Calculated properties

Crystal; Case; Theory; Remark; q_F (IAO, ground state) [e]
SiO2/GaN stack with interfaces on the polar GaN faces; "added F atom (bonded to 1 Si at 1.68 Å and 1 Ga at 2.09 Å with an angle of 120°; 1.0 Å into the amorphous SiO2 from the interface at the Ga face (0001) of GaN) at an O vacancy with added F (charge 0; spin moment 1 μB; 1.0 Å into the amorphous SiO2 from the interface at the Ga face (0001) of GaN) in a stack"; HSE06; one small model of the interface; -0.47